Calculated properties

2H-WSe2, complex formed by N replacing Se and a Se vacancy, 2H polytype, at the measured lattice, charge 0, C1 but nearly C3v symmetry | DFT (PBEsol) | mean separation of the defect's nitrogen atom from 3 neighbouring tungsten atoms: 1.948 Å